DFT results

When the barium manganese tungsten oxide Ba2MnWO6 [I4/mmm] is calculated with GGA-PBEsol (remark: not the ground state), the ρ is 7.503 g/cm³, the average nearest-neighbour interatomic distance is 2.142 Å, the cell parameter a is 5.745 Å, the c-axis length is 8.173 Å and the avg. NN distance at the Ba site (8 neighbors) is 2.879 Å.